| crystal | system | method | remark | harmonic vibrational wavenumber ν̃ [cm-1] |
|---|---|---|---|---|
| α-cristobalite SiO₂(101) surface with 4.9 single silanol groups per nm² | band of the torsion of OH bonded to Si (one mode per cell) at the reacting site after the step Hf-O-H* + HfCl4 → Hf-O-HfCl3* + HCl (earlier: HfCl4 binds at O-H and loses Cl as HCl, then H2O replaces the grafted group's Cl with OH, releasing HCl (three times)), 1.6 nm² cell | r2SCAN+rVV10 | such values missed their lab check in r2SCAN+rVV10; the product may have lower forms; less sure, as it couples to atoms that were held | 501 |